r²SCAN predicts that the (100) MgCe₂Ni₂ surface [P4/mbm] (3.7 Å film) has a magnetic moment of 0.48 μ_B/atom. r2SCAN+SOC gives the (010) SrAgAl₂Si surface [Imm2] (4.4 Å film) a work function of 3.45 eV. GW (G0W0@r2SCAN) gives neutral interstitial lithium in CaSb₂O₄ [C2/m] (28-atom cell) a calculated largest gap near EF of 2.334 eV and a calculated HOMO-LUMO energy gap ΔEHL of 1.279 eV. PET-MAD-S 1.6 (machine-learned potential) predicts that In₃Al₂N₄As [R3m] (remark: without LO-TO splitting) has a highest optical phonon frequency at Γ of 760 cm⁻¹. HISS gives the (100) FrK₂NbO₄ surface [I-42m] (13.0 Å film) (remark: doubtful: it includes the strain energy of another functional's geometry) a surface energy per unit area of 0.32 J/m². HSE06 gives Pt substituting for Nb in ferroelectric LiNbO3 [R3c] (1 in 8) (remark: doubtful: it includes the strain energy of another functional's geometry) a ΔE_sub of 10.10 eV. PBEsol predicts that a neutral Cd vacancy in RaCdSbF [P4/nmm] (32-atom cell, from the pure elements) (remark: doubtful) has a formation enthalpy of 1.06 eV. r²SCAN predicts that ordered Hg₀.₇₅Cd₀.₂₅Se₀.₅Te₀.₅ [Cm] has a unit cell dimension a of 7.813 angstrom, a unit cell dimension b of 4.512 angstrom, a lattice constant c of 14.94 angstrom, a density of 7.218 g/cm³, an average nearest-neighbour interatomic distance of 2.722 angstrom and an average bond length from Se to its 4 closest atoms of 2.710 angstrom.